NpCoP [P-6m2]
functional: DFT (PBEsol)
f → unoccupied band transition energy within Hubbard-I: 0.0 eV

YRhSn$_{2}$ [Cmcm]
functional: r2SCAN meta-GGA
magnetic moment per atom: 0.00 μ_B/atom

Na$_{2}$FeIO$_{6}$ [P-31c]
functional: r2SCAN meta-GGA
ΔH$_{f}$: -1.23 eV per atom

NaNbO3 [I4/mcm]
functional: r2SCAN meta-GGA
ΔH$_{f}$: -2.73 eV per atom
experiment: NaNbO3 (rhombic, Pbcm): formation enthalpy = -1325 kJ/mol (298 K)